formula	system	theory	remark	result
the reaction CH3NC* → CH2NC* + H* on Sc/Si-terminated ScSi(010) (axes c < a < b)	-	RPBE//rev-vdW-DF2	-	activation barrier relative to the adsorbed reactant 1.16 eV
the reaction CH2C(C)CH* → CHC(C)CH* + H* on Mo(111)	-	optB88-vdW//rev-vdW-DF2	the same calculation in rev-vdW-DF2 missed its lab check	activation barrier relative to the adsorbed reactant 0.88 eV
the reaction CHC(O)O* → CC(O)O* + H* on Ru(10-15)	-	optB88-vdW//rev-vdW-DF2	the same calculation in rev-vdW-DF2 missed its lab check	activation barrier relative to the adsorbed reactant 0.39 eV
the reaction (CH3)3CNH* → (CH3)3CN* + H* on Si-terminated Mo3Si(110)	-	optB88-vdW//rev-vdW-DF2	the same calculation in rev-vdW-DF2 missed its lab check	activation barrier relative to the adsorbed reactant 1.23 eV
the reaction CH3C(CH)NCCH3* → CH3C(CH)N* + CH3C* on Si-terminated CoSi2(111)	-	optB88-vdW//rev-vdW-DF2	the same calculation in rev-vdW-DF2 missed its lab check	activation barrier relative to the adsorbed reactant 0.87 eV
surface reaction SiClF(ads) → SiF(ads) + Cl(ads) on C49-TiSi₂(021) with Si termination (lattice parameters a < c < b)	-	optB88-vdW//rev-vdW-DF2	the same calculation in rev-vdW-DF2 missed its lab check	activation barrier relative to the adsorbed reactant 0.56 eV
formation of MoF₂* and N* from MoNF₂* on the Mo/N-terminated β-Mo₂N(001) slab	-	optB88-vdW//rev-vdW-DF2	the same calculation in rev-vdW-DF2 missed its lab check; the saddle has no imaginary mode on a rigid slab; the barrier may be too low, as DFT didn't follow the whole path	activation barrier relative to the adsorbed reactant 1.22 eV
reaction dmap* → CH3N(CH3)CH2C(CH3)O* + H* on Cu(111)	dmap: 1-dimethylamino-2-propoxide	RPBE//rev-vdW-DF2	-	activation barrier relative to the adsorbed reactant 1.10 eV
loss of one Cl atom from adsorbed CH₃Cl to the Ir(111) surface, leaving CH₃* and Cl*	-	rev-vdW-DF2	this method missed its lab check; a stray imaginary mode, so a lower structure may lie near; the program warned about an electronic state	activation barrier relative to the adsorbed reactant 1.12 eV; transition-state energy referenced to the vapour-phase reactant 0.54 eV
elementary step CH₂NH* → CH₂* + NH* on CoAl(110) with mixed Al/Co termination	-	r2SCAN+rVV10//rev-vdW-DF2	the same calculation in rev-vdW-DF2 missed its lab check; the slab's lower magnetic state isn't used	activation barrier relative to the adsorbed reactant 1.15 eV; transition-state energy referenced to the vapour-phase reactant -1.22 eV
bond-breaking step that turns adsorbed CH₃CCH₂ into adsorbed CH₂CCH₂ plus hydrogen adatom on Ni/Si-terminated NiSi(111)	-	RPBE//rev-vdW-DF2	-	activation barrier relative to the adsorbed reactant 1.64 eV
reaction Ir(CH3NC(CH2)NCH3)(CO)2* → Ir(CO)2* + CH3NC(CH2)NCH3* on Si-terminated IrSi(011) (axes b < a < c)	-	optB88-vdW//rev-vdW-DF2	the same calculation in rev-vdW-DF2 missed its lab check	activation barrier relative to the adsorbed reactant 0.50 eV
reaction NiCp(NO)* → Ni(NO)* + (Cp)* on Si-terminated NiSi2(111)	-	r2SCAN+rVV10//rev-vdW-DF2	the same calculation in rev-vdW-DF2 missed its lab check	activation barrier relative to the adsorbed reactant 0.38 eV; transition-state energy referenced to the vapour-phase reactant -1.46 eV
the reaction Al(CH2CHCH2)(C2H5)2* → Al(C2H5)2* + CH2CHCH2* on Al/Ir-terminated IrAl(110)	-	optB88-vdW//rev-vdW-DF2	the same calculation in rev-vdW-DF2 missed its lab check	activation barrier relative to the adsorbed reactant 0.44 eV; transition-state energy referenced to the vapour-phase reactant -2.33 eV
surface decomposition of SiClN(CH₃)₂* to SiN(CH₃)₂* + Cl* on the Si termination of NbSi₂(101̄2)	-	RPBE//rev-vdW-DF2	-	activation barrier relative to the adsorbed reactant 0.58 eV
loss of one H atom from adsorbed HCOOH to the Rh(111) surface, leaving COOH* and H*	-	rev-vdW-DF2	this method missed its lab check; the saddle is mainly another motion than the bond's breaking	activation barrier relative to the adsorbed reactant 0.46 eV; transition-state energy referenced to the vapour-phase reactant -0.28 eV
SiBr₃CH₃* dissociation to SiBr₃* + CH₃* on TaSi₂(101̄2)-Si	-	optB88-vdW//rev-vdW-DF2	the same calculation in rev-vdW-DF2 missed its lab check; only an estimate, as no saddle converged; further bonds break past the saddle	activation barrier relative to the adsorbed reactant 1.51 eV; transition-state energy referenced to the vapour-phase reactant 0.87 eV
reaction Al(Me-amd)(C2H5)* → Al(Me-amd)* + C2H5* on Al-terminated θ-CuAl2(001)	Me-amd: N,N'-dimethylacetamidinate	optB88-vdW//rev-vdW-DF2	the same calculation in rev-vdW-DF2 missed its lab check	activation barrier relative to the adsorbed reactant 0.86 eV
CH₃CH₂CH₂CH₂(ads) → CH₃CH₂CH₂CH(ads) + H(ads) on hexagonal MoSi₂(101̄1) (Si termination)	-	r2SCAN+rVV10//rev-vdW-DF2	the same calculation in rev-vdW-DF2 missed its lab check	activation barrier relative to the adsorbed reactant 0.85 eV
the reaction CH3N(CH)CH* → CH3NCH* + CH* on Ni(111)	-	r2SCAN+rVV10//rev-vdW-DF2	the same calculation in rev-vdW-DF2 missed its lab check	activation barrier relative to the adsorbed reactant 0.71 eV
HCHO_ad → HCO_ad + H_ad on Al-terminated γ-TiAl (110)	-	rev-vdW-DF2	this method missed its lab check	activation barrier relative to the adsorbed reactant 0.77 eV; transition-state energy referenced to the vapour-phase reactant -1.38 eV
bond-breaking step that turns adsorbed CH₃NH₂ into adsorbed CH₂NH₂ plus hydrogen adatom on Al/Ni-terminated NiAl(110)	-	RPBE//rev-vdW-DF2	-	activation barrier relative to the adsorbed reactant 1.64 eV; transition-state energy referenced to the vapour-phase reactant 1.11 eV
fragmentation Ta(NH)I₅(a) → TaI₅(a) + NH(a) on (101̄1)-oriented ε-TaN with nitrogen termination	-	optB88-vdW//rev-vdW-DF2	the same calculation in rev-vdW-DF2 missed its lab check; a pose with a barely broken bond is lower; the path may rise further; the barrier may be far too high, as the path may not begin at the reactant's lowest pose; only an estimate, as no saddle converged; a reactant or product has no intact minimum	activation barrier relative to the adsorbed reactant 0.22 eV
reaction Hf(N(CH3)2)2(NH2)* → Hf(HN(CH3)2)(N(CH3)2)(NH)* on Hf/N-terminated HfN(100)	-	r2SCAN+rVV10//rev-vdW-DF2	the same calculation in rev-vdW-DF2 missed its lab check; the program warned about an electronic state	activation barrier relative to the adsorbed reactant 1.25 eV
the reaction Al(CH3CH(CH2)CH3)* → Al* + CH3CH(CH2)CH3* on Al/Sc-terminated Al3Sc(111) precovered with 13.8 Al per nm²	1.16 nm² cell	optB88-vdW//rev-vdW-DF2	the same calculation in rev-vdW-DF2 missed its lab check on clean surfaces' barriers	activation barrier relative to the adsorbed reactant 0.83 eV; reverse barrier height, Eb,rev, from products at infinite separation on the surface 0.43 eV; transition-state destabilisation relative to the clean surface, both energies referenced to the gas (positive = less stable) -0.10 eV
elementary step C₂H₅* → CH₃* + CH₂* on Ti₅Si₃(0001) with mixed Si/Ti termination	-	rev-vdW-DF2	this method missed its lab check; the program warned about an electronic state	activation barrier relative to the adsorbed reactant 1.21 eV
bond cleavage in SiH₂CH₃* to yield CH₃* and SiH₂* on the Si-terminated HfSi(210) slab (bulk cell with b < c < a)	-	rev-vdW-DF2	this method missed its lab check; the barrier may be far too high, as the path may not begin at the reactant's lowest pose	activation barrier relative to the adsorbed reactant 1.22 eV
bond-breaking step that turns adsorbed Al(CH₃)Cl into adsorbed Al(CH₃) plus chlorine adatom on Al/Rh-terminated RhAl(110)	-	rev-vdW-DF2	this method missed its lab check	activation barrier relative to the adsorbed reactant 0.08 eV
bond-breaking step that turns adsorbed CH₃CH(CH₃)NC(CH₃)NC(CH₃)CH₃ into adsorbed CH₃CH(CH₃)NC(CH₃)NC(CH₂)CH₃ plus hydrogen adatom on Co/Si-terminated CoSi(100)	-	r2SCAN+rVV10//rev-vdW-DF2	the same calculation in rev-vdW-DF2 missed its lab check; the slab's lower magnetic state isn't used	activation barrier relative to the adsorbed reactant 0.27 eV; transition-state energy referenced to the vapour-phase reactant -2.75 eV